Computed values

- α-cristobalite SiO2(101) with 4.9 Cl per nm², full inhibitor layer of aniline (bound by aniline + Cl* → C6H6N* + HCl), 1.63 nm² cell, 4.9 molecules per nm²: r2SCAN+rVV10 (remark: this method missed its lab check on layers' densities and losses; this layer may not form) mean reaction energy, ΔE$_{rxn}$, per molecule -0.03 eV, reaction energy of putting back the most weakly held molecule -0.12 eV
- aqueous cleavage of the Ge-O bond of GeH(GeH3)2-OH (a cluster model of germanium) by H2O2 (keeping its O-O bond), microsolvated by 3 extra waters, 1 mol/L etchant, associative route: PBE0-D3(BJ)/SMD//B3LYP-D4 (remark: this method missed its lab check) ΔG of the reactant complex vs. separated reactants (25 °C) 18.5 kJ mol⁻¹, ΔG(separated reactants → TS1) for Ge-O formation with 2 H transfers at 25 °C 92.4 kJ mol⁻¹, free energy of the adduct intermediate relative to the isolated reactants at 25 °C 91.7 kJ mol⁻¹, ΔG$_{TS2}$ (Ge-O breaking + 2 H transfers, T = 25 °C, relative to the free reactants) 91.7 kJ mol⁻¹, relative Gibbs energy of the post-reaction complex (25 °C, separated reactants as zero) 13.3 kJ mol⁻¹
- CH$_{3}$NC(CH$_{3}$)NC(a) → CH$_{3}$CNCH$_{3}$(a) + CN(a) on the copper (111) surface: r2SCAN+rVV10//rev-vdW-DF2 (remark: the same calculation in rev-vdW-DF2 missed its lab check) E$_{a}$ from the adsorbed reactant 1.32 eV
- gas-phase dissociative ionization e⁻ + GaH3(NHMe2) → GaH3⁺ (as loosely held pieces) + HNMe2 + 2 e⁻: B2GP-PLYP-D3(BJ)//ωB97X-D3(BJ) (remark: not checked against measurements) thermochemical reaction threshold ΔE(0 K) 11.22 eV
- Si$_{0.5}$Ge$_{0.5}$(100)-2×1 with 1 ML of H (one on every dimer atom), C atom (in C4H9O; bonded to 2 H and 2 C; one of 2 alike) of reacted butanal (turned into C4H9O (with H from the slab, on Si)), surface coverage 0.82 nm⁻²: r2SCAN+rVV10 (remark: one random arrangement of the alloy; other products may be lower) C-H bond length (min) 1.09 Å, longest C–H bond length 1.10 Å, r(C-C) 1.52 Å, height z (z = 0 at the top heavy atom of the adsorbate-free surface) 2.5 Å
- gas-phase reaction Al(C2H5)2F → Al(C2H5)2 + F: PBE0-D3(BJ) (remark: not checked against measurements) enthalpy of reaction at 298 K 641.4 kJ mol⁻¹, reaction entropy at 298 K and 1 bar 130 J/(mol K)
- the gas-phase dissociative electron attachment e⁻ + Zn(dmae) → Zn + dmae⁻, dmae: 2-dimethylaminoethoxo: PBE0-D3(BJ)//ωB97X-D3(BJ) (remark: not checked against measurements) thermochemical reaction threshold ΔE(0 K) -0.03 eV
- single gas-phase pair of neutral Be and Ar atoms, lowest unrestricted SCF solution located: scalar-relativistic r2SCAN number of unpaired electrons (n$_{α}$ − n$_{β}$) at r = 1.3 Å 0.00, number of unpaired electrons (n$_{α}$ − n$_{β}$) at r = 1.4 Å 0.00, number of unpaired electrons (n$_{α}$ − n$_{β}$) at r = 1.5 Å 0.00, number of unpaired electrons (n$_{α}$ − n$_{β}$) at r = 1.6 Å 0.00, number of unpaired electrons (n$_{α}$ − n$_{β}$) at r = 1.8 Å 0.00, number of unpaired electrons (n$_{α}$ − n$_{β}$) at r = 2 Å 0.00
- Mo$_{2}$N (space group I4$_{1}$/amd), Al-for-Mo substitution: RPBE on r2SCAN geometries (remark: not checked against measurements; the host's order may not be its lowest; the perfect host can distort, which makes this less sure; the ideal crystal is unstable in this method; may not be converged with the cell's size) solution energy of Al relative to bulk Al and bulk Mo -0.56 eV
- bare TiN(100) versus amorphous SiO$_{2}$ with 4.1 OH per nm², initial uptake of tricarbonyl(trimethylenemethane)ruthenium after the inhibitor pyrrole (100 Pa; a full layer wherever it stays), precursor supplied at 10 Pa: transition-state theory on optB88-vdW//r2SCAN+rVV10 (no better than guessing on published processes) (remark: r2SCAN+rVV10 missed its lab check on sticking probabilities; first steps on ideal surfaces, not a film's selectivity; one patch of a glass that a learned potential made; the limits are for a further step that takes 1 s or no time; the reference surface relaxed to a lower form; the slab has a lower form; this approach missed its lab check on selectivity; uptake on SiO2 is rough; uptake on TiN(100) is rough) lower limit of log10 of the uptake rate on TiN(100) over that on SiO$_{2}$ at 150 °C -17.9, lower limit of log10 of the uptake rate on TiN(100) over that on SiO$_{2}$ at 250 °C -15.6, lower limit of log10 of the uptake rate on TiN(100) over that on SiO$_{2}$ at 350 °C -13.2, upper bound of the log10 uptake-rate ratio of TiN(100) to SiO$_{2}$ at 150 °C -11.8, upper bound of the log10 uptake-rate ratio of TiN(100) to SiO$_{2}$ at 250 °C -7.6, upper bound of the log10 uptake-rate ratio of TiN(100) to SiO$_{2}$ at 350 °C -4.4
- β-Si$_{3}$N$_{4}$(0001) functionalized with NH$_{2}$ at 6.0/nm² and NH at 6.0/nm², gain peak (mostly the N-H stretch of hydrogen-bonded NH2 bonded to Mo and Si) in the infrared difference spectrum (after less before, reacting groups only, field normal to the surface, 20 cm-1 line width) of the step Mo(CO)6 → Mo(CO)5* + CO, cell area 1.5 nm²: r2SCAN+rVV10 (remark: such values missed their lab check in r2SCAN+rVV10; the product may have lower forms) wave number (harmonic) 3323 cm-1
- m-HfO$_{2}$, H–Sn complex ($\mathrm{H_{i}}$–$\mathrm{Sn_{Hf}}$), charge 0, spin 1/2, about C1 symmetry, nucleus: Sn with 6 O at 2.05 to 2.34 Å, part of the defect and with the most spin: PBEsol on HSE06 geometries (remark: this charge is never the stable one; the isotropic part lacks core polarization) ¹¹⁹Sn isotropic hyperfine parameter -23181 MHz, anisotropic part (A∥ − a)/2 of the ¹¹⁹Sn hyperfine interaction -53.8 MHz
- Si dangling orbital (•Si≡Ge2O) in the near-interface region of HfO$_{2}$/SiO$_{2}$ on (001)-oriented Si$_{0.75}$Ge$_{0.25}$ strained to the Si lattice, 0.4 Å into the Si0.75Ge0.25 from interface 4, the lower (001) face of Si0.75Ge0.25 against SiO2, total charge 0, reaction: Si• + HCl → Si-Cl + H: r2SCAN (remark: one path at one site in one model; the released atom ends up bonded, not free; only H's modes are counted, with one too many at the saddle; not checked against measurements) zero-point vibrational energy (ZPVE) correction to the forward barrier height, with H -0.091 eV, zero-point vibrational energy (ZPVE) correction to the forward barrier height, deuterium case -0.064 eV, change in reverse barrier height due to zero-point energy, H case -0.057 eV, zero-point energy correction to the reverse barrier for deuterium -0.040 eV, ΔZPE of reaction for H -0.034 eV, zero-point vibrational energy (ZPVE) correction to the energy of reaction, deuterium case -0.024 eV
- non-crystalline In-Ga oxide of metal composition In:Ga = 2:1, O atom (bonded to 2 In and 2 Ga; 3.55 Å from the defect) at interstitial H (charge +1; as a hydroxyl; nearest metals In at 2.4 Å, In at 2.6 Å, In at 2.7 Å, In at 2.7 Å and Ga at 2.9 Å): LAK on r2SCAN geometries (remark: such values missed their lab check; a learned potential made the glass; the sign means little, as η is near 1) nuclear quadrupole coupling constant C_Q of ¹⁷O -2.35 MHz
- Pca2₁ ZrO$_{2}$ with 12.5% La on cation sites, compensated by vacancies on 3.12% of O sites, cell and ions relaxed to zero stress, single Zr$_{28}$La$_{4}$O$_{62}$ SQS cell, single-domain state, 1 along the long axis, 3 along P measured from the fluorite phase: r2SCAN (remark: not checked against measurements; the polar phase is strongly distorted) stiffness coefficient C11 278 GPa, stiffness coefficient C22 365 GPa, stiffness coefficient C33 353 GPa, stiffness coefficient C23 129 GPa, stiffness coefficient C13 90 GPa, stiffness coefficient C12 112 GPa
- gas-phase oxidative addition Rh(acac)(CO) + N2H4 → Rh(acac)(NH2)2(CO), acac: acetylacetonate: transition-state theory with Eckart tunneling on r2SCAN-D4//ωB97X-D3(BJ) (remark: the same calculation in ωB97M-V missed its lab check on rates; spin-contaminated; may be far slower at low pressure) log10 rate constant (cm3 molecule-1 s-1, 100 °C, high-P limit) -13.8, log10 rate constant (cm3 molecule-1 s-1, 200 °C, high-P limit) -13.9, log10 rate constant (cm3 molecule-1 s-1, 300 °C, high-P limit) -14.0, log10 rate constant (cm3 molecule-1 s-1, 400 °C, high-P limit) -13.9
- reaction cyclo[CH(SiI)CHCHCHCH]* → cyclo[CH(Si)CHCHCHCH]* + I* on Si-terminated hexagonal MoSi2(10-11): rev-vdW-DF2 d$_{TS}$(I-Si), breaking bond 3.91 Å, imaginary frequency of the transition state (magnitude, rigid slab) 19 cm-1, net Bader charge of the adsorbate at the transition state -1.33 e, ZPE correction to the forward barrier -0.01 eV
- Ge(110), with one H on each top Ge atom, etch step (*Ge)(*GeH)2GeH + HF(g) + H2O(g) → (*Ge)(*GeH)2GeF + H2(g) + H2O(g) (HF replacing H, with H2O as the proton's relay), 1.36 nm² cell: r2SCAN+rVV10 ZPE correction to E$_{a}$ (adsorbed state → TS) -0.09 eV, zero-point energy difference, transition state minus isolated reactants 0.04 eV, ΔZPE for co-adsorption of both molecules prior to reaction 0.14 eV, zero-point energy correction to the reaction energy from separated reactants to separated products -0.13 eV
- B2 ScRu (space group Pm$\bar{3}$m): PBEsol + Boltzmann transport (remark: the same calculation in r2SCAN missed its lab check) λ$_{mfp}$ at 295 K, from ρλ/ρ$_{e}$-ph 7.56 nm, λ$_{e}$ (current-weighted, T = 295 K) 9.18 nm
- Pca2₁ Hf$_{0.5}$Zr$_{0.5}$O$_{2}$ with 6.25% Zn on cation sites, compensated by vacancies on 3.12% of O sites, zero stress, single Hf$_{15}$Zr$_{15}$Zn$_{2}$O$_{62}$ SQS, homogeneous polarization switching via Pbcm, O ions crossing the cation planes: r2SCAN+rVV10 volume per cation site at the transition state 32.84 Å³, calculated energy gap (at the transition state) 3.59 eV
- NH$_{3}$* + O* -> NH$_{2}$* + OH* on Mo (110): harmonic transition-state theory on optB88-vdW//rev-vdW-DF2 (remark: the same calculation in rev-vdW-DF2 missed its lab check on barriers; the barrier may be too low, as DFT didn't follow the whole path; a lower minimum lies just before the saddle) log₁₀(k$_{1}$/s⁻¹), forward step, per site with θ = 1 for each adsorbed reactant, T = 200 °C 3.1, log₁₀(k$_{1}$/s⁻¹), forward step, per site with θ = 1 for each adsorbed reactant, T = 300 °C 4.7, log₁₀(k$_{1}$/s⁻¹), forward step, per site with θ = 1 for each adsorbed reactant, T = 400 °C 5.8
- gaseous InMe2(GeH3), name: (germyl)dimethylindium: ωB97X-D3(BJ) Hirshfeld charge on In 0.52 e, Hirshfeld charge on each CH3 ligand -0.19 e, Hirshfeld charge on the germyl ligand -0.14 e
- reaction Ru(dmbd)* → Ru(CH3C(CH)C(CH2)CH3)* + H* on Ru(10-11), dmbd: 2,3-dimethylbutadiene: optB88-vdW//rev-vdW-DF2 (remark: the same calculation in rev-vdW-DF2 missed its lab check) E$_{a}$ from the adsorbed reactant 0.55 eV
- Cl/Si(100)-(2×1) at one Cl per dimer atom, reaction Cl* + Si2H6 → H* + SiH2(SiH3)Cl, 1.18 nm² slab cell, gas phase at 10 Pa: transition-state theory on optB88-vdW//r2SCAN+rVV10 (remark: r2SCAN+rVV10 missed its lab check on sticking probabilities; a lower, reacted state exists) Arrhenius activation energy of the reaction from the adsorbed state at 250 °C 1.46 eV, base-10 logarithm of the unimolecular rate constant from the adsorbed state in s⁻¹ at 250 °C -3.0, log10(k$_{rev}$/s⁻¹) at 250 °C 0.9, log10 of the reaction probability at 250 °C -15.6
- bixbyite In2O3 (space group Ia-3), Ti on In's site next to interstitial O, charge 0, spin 1/2, on the In site with 6 O at a mean 2.19 Å, about C1 symmetry, nucleus: In with 6 O at 2.12 to 2.27 Å, 2.64 Å from the atom with the most spin: DD-PBE0 on HSE06 geometries (remark: this charge is never the stable one) spin density integrated over the atom's Voronoi cell 0.002 electrons
- Ir(111) with 1.0 F per nm² on its terrace, etch step *IrF2 + *F → IrF3(g) (the Ir is an adatom, and takes F from the terrace), 1.02 nm² cell: RPBE//r2SCAN+rVV10 (remark: not checked against measurements; a structure isn't fully relaxed; the open-shell product is less sure) energy of reaction with the products at infinite separation 2.65 eV, desorption energy of the volatile product 2.73 eV
- amorphous gallium zinc oxide (1:5 Ga:Zn) with one O replaced by Cl, at an O site with original Zn–O bond lengths of 1.90, 1.95, 1.99 and 2.06 Å: DD-PBE0 (remark: a learned potential made the glass; not checked against measurements; one site in one model) O vacancy filling energy relative to ½Cl$_{2}$ (q = 0 empty, q = +1 filled, E$_{F}$ at the CBM, negative if exothermic) -1.57 eV, O vacancy filling energy relative to ½Cl$_{2}$ (q = +2 empty, q = +1 filled, E$_{F}$ at the CBM, negative if exothermic) -3.10 eV
- β-Ga$_{2}$O$_{3}$ (space group C2/m), interstitial O, charge +1, at a 3-fold site of O, C1 symmetry, atom: the defect's O, with 1 O and 1 Ga as neighbours: r2SCAN largest wavenumber from the one-atom partial Hessian (rest of the lattice frozen) 841 cm-1, Einstein wavenumber along the intermediate principal axis (all other atoms fixed) 383 cm-1, lowest principal Einstein frequency of the atom with the rest of the lattice held fixed 268 cm-1
- the reaction Ru(dmbd)(CO)3* → Ru(CO)3* + dmbd* on Ru/Si-terminated CsCl-type RuSi(110), dmbd: 2,3-dimethylbutadiene: harmonic transition-state theory on RPBE//rev-vdW-DF2 (remark: the path may rise further; only an estimate, as no saddle converged; the reactant is unbound in this method, so this means little) log10 k$_{fwd}$ (s⁻¹) at 200 °C 3.2, log10 k$_{fwd}$ (s⁻¹) at 300 °C 4.7, log10 k$_{fwd}$ (s⁻¹) at 400 °C 5.7
- gas-phase dissociative electron attachment e⁻ + EtCOMe → CH3CH2CO + CH3⁻, parent molecule: 2-butanone: B2GP-PLYP-D3(BJ)//ωB97X-D3(BJ) (remark: not checked against measurements) thermochemical reaction threshold ΔE(0 K) 3.51 eV
- aqueous [MoF3(OH)3]²⁻, octahedral, triplet: ωB97M-V/SMD//B3LYP-D4 with no outer waters (remark: a species may have a lower form) orbital energy of the HOMO -7.433 eV, energy of the lowest unoccupied molecular orbital (which may be diffuse) 0.682 eV, solvation energy ΔE$_{solv}$ in implicit solvent -913.0 kJ mol⁻¹, dipole moment relative to the centre of mass 7.11 D
- non-crystalline In-Ga oxide of metal composition In:Ga = 1:5, Ga atom (bonded to 5 O at 1.88 to 2.02 Å) (the higher in coupling of 2 such), defect-free, melt-quenched sample 2: HSE06 on r2SCAN geometries (remark: such values missed their lab check; a learned potential made the glass) ⁷¹Ga quadrupolar coupling constant C_Q 22.8 MHz